First-principles data

## reaction Al(CH3CH(CH2)CH3)3Cl* + Ti(CH3)Cl2* → Al(CH3CH(CH2)CH3)2Cl* + Ti(CH3CH(CH2)CH3)(CH3)Cl2* on Al-terminated γ-TiAl(110)
rev-vdW-DF2 results
Al-C distance in the transition state (breaking bond): 2.39 Å
C-Ti distance in the transition state (forming bond): 3.03 Å
magnitude of the transition state's imaginary frequency (rigid slab): 292 cm-1
net Bader charge on the adsorbate in the transition state: -1.93 e
zero-point correction to the forward barrier: 0.03 eV

## a Si vacancy near the interface of pseudomorphic Si0.5Ge0.5 on Si(001), 2.0 Å into the Si from interface 1, at a site bonded to 4 Si
HSE06 results
remark: one site in one model; a metastable level; a nearby site is lower; a lower state of another sort isn't counted; this method missed its lab check; includes rebonding
vertical level above valence band of Si0.5Ge0.5 (charge -1 to -2): 0.73 eV
relaxation energy after the vertical transition (charge -1 to -2): 0.54 eV
vertical level above valence band of Si0.5Ge0.5 (charge -2 to -1): 0.20 eV
relaxation energy after the vertical transition (charge -2 to -1): -0.01 eV
mass-weighted displacement ΔQ between the charge states (-1/-2): 9.7 amu^½ Å

## anatase TiO2, Ag_Ti center, with the pure elements as reservoirs
rev-vdW-DF2 with HSE06 band edges results
remark: not checked against measurements
formation energy with Fermi level in mid gap: 11.45 eV
most stable charge with Fermi level in mid gap: -1 e

## trigonal SiO2 (P3121, trigonal), (10-11) cleavage, α-quartz structure, a corrugated cut whose sides interlock by 0.76 Å, with O outermost on both sides
r2SCAN results
remark: the electronic state may change as the cut opens; this cut was chosen for its relaxed work, and a flat one may break fewer bonds; the indices depend on the axes' setting, which may be turned 180° about c from the usual one
largest atomic magnetic moment (at a rigid opening of 1.9 Å): 0.36 μB
largest atomic magnetic moment (at a rigid opening of 2.6 Å): 0.48 μB
largest atomic magnetic moment (at a rigid opening of 3.6 Å): 0.42 μB
largest atomic magnetic moment (rigidly separated, far apart): 0.53 μB

## initially bare Cu(110), after adsorbing 2.8 O per nm², 0.72 nm² cell
RPBE//r²SCAN+rVV10 results
remark: a rebuilt layer, which a real surface needn't reach; r2SCAN+rVV10 missed its lab check on level shifts
work function: 4.29 eV
change in work function from the unmodified surface: -0.01 eV

## Na-for-Ta substitution in amorphous Cu50Ta50, mean over sites
PBEsol on r²SCAN geometries results
remark: not checked against measurements; a learned potential made the glass; only 2 sites gave a value
substitution energy (against bulk Na and bulk Ta): 2.66 eV

## hydrogen–vacancy complex (one H in V_O) in low-density amorphous InGaZnO4 with ρ = 5.24 g/cm³, mean over 3 sites with 2 In + 2 Zn around the site
HSE06 results
remark: a learned potential made the glass; not checked against measurements
reaction energy per H of filling the vacancy from H2 gas (negative if favourable) (charge 0 when empty and +1 when filled, Fermi level at the conduction band minimum): -0.07 eV
reaction energy per H of filling the vacancy from H2 gas (negative if favourable) (charge +2 when empty and +1 when filled, Fermi level at the conduction band minimum): -0.74 eV

## reaction Pt(acac)2(g) + SiH3N(CH3)2(g) → PtSi(s) + 2 CH3C(O)CHCCH2(g) + CH3NCH2(g) + H2(g) + 2 H2O(g), acac: acetylacetonate
rev-vdW-DF2 results
remark: this method missed its lab check, putting depositions too far uphill
electronic reaction energy: 2.27 eV
reaction free energy with each gas at 1 bar (200 °C): -1.20 eV
reaction free energy with each gas at 1 bar (300 °C): -1.86 eV
reaction free energy with each gas at 1 bar (400 °C): -2.51 eV

## bare Mo(110), reaction Hf(NMe2)4 → C8H23HfN4* + H* (by C-H scission; Hf(NMe2)4 = tetrakis(dimethylamido)hafnium) at a full inhibitor layer of acetic acid (bound by AcOH → C2H3O* + O* + ½ H2; 3.9 per nm²), less one molecule per cell,, 1.54 nm² cell
optB88-vdW//r²SCAN+rVV10 results
remark: not checked against measurements
reaction energy (from the separated reactants to the adsorbed products): -2.41 eV

## a regular Al-O bond near the interface of amorphous Al2O3 on amorphous InGaZnO4, 0.3 Å into the amorphous InGaZnO4 from interface 1, total charge 0, reaction: among the atoms of Al-O + HF, a step that breaks In-O, In-O, In-O, In-O, In-O, O-Al and O-H and forms In-F, In-O, In-O, In-O, In-O, O-Al and O-H
HISS results
remark: one path at one site in one model; may include a change elsewhere in the stack; not checked against measurements
energy of the initial state relative to the neutral site alone and HF in the gas: -0.69 eV
energy of the final state relative to the neutral site alone and HF in the gas: -0.52 eV

## In2O3 with an amorphous structure, In atom (bonded to 6 O at 2.11 to 2.25 Å) (the lower in coupling of 2 such), defect-free, quenched sample 4
r2SCAN results
remark: such values missed their lab check, which had only other elements; a learned potential made the glass
quadrupole coupling C_Q of ¹¹⁵In: 118 MHz
field-gradient asymmetry η: 0.59

## P42/nmc tetragonal HfO2 containing 6.25% lanthanum and 6.25% tantalum on the metal sites, stress-free, one quasi-random Hf28La2Ta2O64 cell
r2SCAN results
remark: not checked against measurements; the tetragonal cell is distorted, and is tetragonal only on average
shortest edge of the pseudocubic cell: 5.113 Å
middle edge of the pseudocubic cell: 5.120 Å
longest edge of the pseudocubic cell: 5.218 Å

## isolated neutral Pd–Ta atom pair, lowest electronic state found, relative to the separate atoms
scalar-relativistic Hartree-Fock results
remark: not checked against measurements
interaction energy (0.9 Å apart): 386.5 eV
interaction energy (1 Å apart): 232.8 eV

## Σ15 (5-12)[11-2] symmetric tilt grain boundary in bcc W
r2SCAN results
shortest W-W distance: 2.50 Å

## gaseous B2H6, name: diborane
ωB97M-V without VV10//ωB97X-D3(BJ) results
remark: not checked against measurements
mean static electronic polarizability: 5.02 Å³

## cassiterite (SnO2), N_O center, charge 0, spin 1/2, about C2v symmetry, nucleus: Sn with 5 O at 2.05 to 2.08 Å and 1 N at 2.11 Å, 2.11 Å from the atom with the most spin, mean of 2 alike
DD-PBE0 on HSE06 geometries results
net spin on the atom (in its Voronoi cell): -0.005 electrons

## the gas-phase reaction Co(SiCl3)(CO)4 → Co(SiCl3)(CO)3 + CO
a collision-limit estimate on r²SCAN-D4//PBE0-D3(BJ) results
remark: not checked against measurements; a ground state's spin is unsure
log10 of an upper bound on the high-pressure rate constant in s⁻¹ (200 °C): 0.2
log10 of an upper bound on the high-pressure rate constant in s⁻¹ (300 °C): 3.4
log10 of an upper bound on the high-pressure rate constant in s⁻¹ (400 °C): 5.6

## cubic C (Fd-3m, cubic), Be_C center, net spin 1 μB at charge -1 and 0 μB at charge -2
r2SCAN results
remark: such values missed their lab check
emission width at 0 K (electron capture at charge -1): 0.46 eV

## Ru thermal ALD on Ru(0001) with Ru(TMM)(CO)3 as precursor and O2 then H2 as co-reactants, doses: 10 Pa for 2 s then 100 Pa for 10 s then 100 Pa for 10 s, with 5 s purges, tmm: trimethylenemethane
a mean-field microkinetic model on optB88-vdW//rev-vdW-DF2 (worse than guessing on published processes) results
remark: this model missed its lab check; the model has no sink for the precursor's carbon, so any that stays limits growth
lowest temperature of the ALD window (scanned from 50 to 400 °C): 100 °C

## diamond-structure Ge (Fd-3m) in which N replaces 1.56% of the atoms (N_N = 6.8×10²⁰ cm⁻³), periodic array of neutral dopants, at the undoped r2SCAN lattice, no spin-orbit coupling, conduction band edge taken at L
LAK on r²SCAN geometries results
remark: not checked against measurements
shift of the valence band edge on doping (aligned at the host's cores): -0.066 eV
spectral weight kept by the valence band edge: 93 %
share of the valence band edge on N: 1.7 %

## gas-phase protolysis CoCp(CO)2 + CH3OH → Co(CH3O)(CO)2 + CpH
ωB97X-D3(BJ) results
activation entropy at 298 K and 1 bar (from separated reactants, singlet path): -160.2 J/(mol K)
zero-point contribution to the activation enthalpy (from separated reactants, singlet path): -10.1 kJ/mol

## 4H-SiC (P63mc, hexagonal), Mo_i center, net spin 2 μB at charge +2 and 1 μB at charge +1
DD-r²SCAN results
remark: the spin is unsure
mass-weighted displacement ΔQ between the charge states (+2/+1): 0.62 amu^½ Å
largest displacement of an atom between the charge states (+2/+1): 0.04 Å

## Zn adatom on free-standing single-layer hexagonal BN with an SW defect, where it lands from below
r²SCAN+rVV10 results
remark: the atom heals the defect
Bader charge of Zn: 1.11 e
Hirshfeld moment of Zn: 0.00 μB
net spin moment: 0 μB
shortest Zn-N distance: 1.81 Å
shortest Zn-B distance: 2.13 Å

## gaseous SeF4, name: selenium tetrafluoride
r²SCAN-D4//ωB97X-D3(BJ) results
remark: not checked against measurements
vertical ionization energy: 12.71 eV
adiabatic ionization energy: 12.15 eV
vertical electron affinity: 0.49 eV
anion vertical detachment energy: 4.16 eV

## clean TiN(100) surface, bis(ethylcyclopentadienyl)ruthenium adsorbed on a full inhibitor layer of 3-hexyne (bound by hexyne → C6H9* + ½ H2; 2.8 per nm²), 1.78 nm² cell
rev-vdW-DF2//r²SCAN+rVV10 results
remark: not checked against measurements; its electronic state is in doubt
molecular adsorption energy (negative if bound): -0.66 eV

## peroxide defect (q = +2) formed by hole self-trapping in amorphous In-Ga oxide with In:Ga = 2:1, on atoms within a few Å of an O site at the top of the valence band, originally bonded to Ga at 1.81 Å, In at 2.08 Å, In at 2.14 Å, Fermi level at the conduction band minimum, against the perfect film
HSE06 results
remark: a learned potential made the glass; not checked against measurements, and a related check on crystals missed; one site in one model
formation energy (charge +2): 2.25 eV

## BaTiO3 perovskite, (001) film at +3% biaxial strain, space group Amm2, pseudocubic axes a ≤ b
LDA results
remark: not checked against measurements; the cell is polar, so this may be a frozen ferroelectric's response
ionic polarization from formal charges: 29.9 μC/cm²

## isolated neutral Be–Ne atom pair, lowest electronic state found, relative to the separate atoms
scalar-relativistic LDA results
remark: not checked against measurements
interaction energy (0.6 Å apart): 80.16 eV
interaction energy (0.7 Å apart): 44.93 eV
interaction energy (0.8 Å apart): 25.35 eV
interaction energy (0.9 Å apart): 14.50 eV
interaction energy (1 Å apart): 8.494 eV
interaction energy (1.1 Å apart): 5.160 eV

## the reaction SiH3* → SiH2* + H* on Ru/Si-terminated CsCl-type RuSi(110)
r²SCAN+rVV10//rev-vdW-DF2 results
remark: the same calculation in rev-vdW-DF2 missed its lab check
activation barrier from the adsorbed reactant: 0.72 eV

## HF adsorbed on Si-terminated tetragonal MoSi2(112)
rev-vdW-DF2 results
F-H bond length within the adsorbate: 0.95 Å

## cubic Sc2O3, F_O center, in its lowest form at each charge
DD-r²SCAN results
remark: the supercell may bias an open shell's anisotropy; not checked against measurements
lowest principal value of the elastic dipole (positive if it expands the crystal) (charge 0): 3.4 eV
middle principal value of the elastic dipole (positive if it expands the crystal) (charge 0): 4.5 eV
highest principal value of the elastic dipole (positive if it expands the crystal) (charge 0): 5.0 eV

## process e⁻ + Mo(CO)(NH3) → Mo(CO)⁻ + NH3 (DEA, gas phase)
r²SCAN-D4//ωB97X-D3(BJ) results
remark: not checked against measurements; a ground state's spin is unsure
thermochemical threshold energy at 0 K: 0.39 eV